DFT results

Ti4VSi3 (P-31m) | r²SCAN | ρ 4.59 g/cm³ | signed distance to the hull of all other phases (positive above) -2 meV/atom | atomization energy per atom 5.48 eV/atom | N(EF) 0.61 per eV per atom
TlLi3Cl6 (C2/m) | r²SCAN | ρ 3.35 g/cm³ | signed distance to the hull of all other phases (positive above) 8 meV/atom | atomization energy per atom 3.05 eV/atom
SnHf3Sr4O12 (P-1) | r²SCAN | ρ 7.33 g/cm³ | signed distance to the hull of all other phases (positive above) 0 meV/atom | atomization energy per atom 6.55 eV/atom
CoCs2SiO4 (Cmc2_1) | r2SCAN+U | ρ 4.66 g/cm³ | signed distance to the hull of all other phases (positive above) -28 meV/atom
Cs3Ag2F6 (I4/mmm) | r2SCAN+rVV10 | ρ 5.35 g/cm³ | signed distance to the hull of all other phases (positive above) 24 meV/atom | atomization energy per atom 3.51 eV/atom | N(EF) 0.15 per eV per atom
Mn16O31Se (Cm) | HSE | ρ 5.35 g/cm³ | signed distance to the hull of all other phases (positive above) 150 meV/atom
Al2Cu9La3 (Immm) | r²SCAN | ρ 7.04 g/cm³ | signed distance to the hull of all other phases (positive above) 47 meV/atom | atomization energy per atom 4.08 eV/atom | N(EF) 0.53 per eV per atom
LaNi2Si2 (I4/mmm) | GGA-PBEsol | ρ 6.54 g/cm³ | signed distance to the hull of all other phases (positive above) 6 meV/atom | N(EF) 0.77 per eV per atom
Ni12Pr2Si7 (P-6) | r²SCAN | ρ 7.18 g/cm³ | signed distance to the hull of all other phases (positive above) 56 meV/atom | N(EF) 0.43 per eV per atom
Sc2CH2 (P-3m1) | r²SCAN | ρ 3.20 g/cm³ | signed distance to the hull of all other phases (positive above) -36 meV/atom | atomization energy per atom 4.81 eV/atom | N(EF) 0.10 per eV per atom
Nb4CrS8 (P6_3/mmc) | r²SCAN | ρ 4.83 g/cm³ | signed distance to the hull of all other phases (positive above) -18 meV/atom | atomization energy per atom 5.38 eV/atom | N(EF) 0.26 per eV per atom
BiOS (I4/mmm) | vdW-DF3-opt2 | ρ 7.53 g/cm³ | signed distance to the hull of all other phases (positive above) 39 meV/atom
Fe7Mn6 (C2/m) | r²SCAN | ρ 7.38 g/cm³ | signed distance to the hull of all other phases (positive above) 100 meV/atom | atomization energy per atom 3.90 eV/atom | N(EF) 0.66 per eV per atom
Pd3Ta4Te16 (C2/m) | r2SCAN+rVV10 | ρ 8.18 g/cm³ | signed distance to the hull of all other phases (positive above) -2 meV/atom | atomization energy per atom 4.15 eV/atom | N(EF) 0.38 per eV per atom
defect chalcopyrite Al2CdS4 (I-4) | r²SCAN | ρ 3.07 g/cm³ | signed distance to the hull of all other phases (positive above) -41 meV/atom | atomization energy per atom 4.03 eV/atom; vs experiment: density 3.04 g/cm³ (tetragonal, experimental)
FeDy2N3 (Immm) | r2SCAN+U | ρ 9.23 g/cm³
HoNiHg (Cmcm) | r²SCAN | ρ 11.93 g/cm³ | signed distance to the hull of all other phases (positive above) -22 meV/atom | N(EF) 0.58 per eV per atom
Ni5P2 (P6_3cm) | r²SCAN | ρ 7.94 g/cm³ | signed distance to the hull of all other phases (positive above) 17 meV/atom | atomization energy per atom 4.75 eV/atom | N(EF) 0.38 per eV per atom; vs experiment: Ni5P2 (phase not stated): density 7.5 g/cm³
Ni2Ca2H5 (P4/mmm) | r²SCAN | ρ 3.93 g/cm³ | signed distance to the hull of all other phases (positive above) 29 meV/atom | atomization energy per atom 3.28 eV/atom | N(EF) 0.22 per eV per atom
TiFeCoAl (F-43m) | r²SCAN | ρ 6.59 g/cm³ | signed distance to the hull of all other phases (positive above) -14 meV/atom | atomization energy per atom 4.88 eV/atom
YSb15O24 (Pm) | r²SCAN | ρ 5.28 g/cm³ | signed distance to the hull of all other phases (positive above) 62 meV/atom | atomization energy per atom 4.27 eV/atom
InZr (P4/mmm) | r2SCAN+rVV10 | ρ 7.89 g/cm³ | signed distance to the hull of all other phases (positive above) -37 meV/atom | atomization energy per atom 4.77 eV/atom | N(EF) 0.57 per eV per atom
Sr16AlGe7O32 (P1) | r2SCANh | ρ 4.89 g/cm³ | signed distance to the hull of all other phases (positive above) 14 meV/atom
HfIn2Br6 (R-3) | r2SCAN+rVV10 | ρ 5.19 g/cm³ | signed distance to the hull of all other phases (positive above) 5 meV/atom | atomization energy per atom 3.56 eV/atom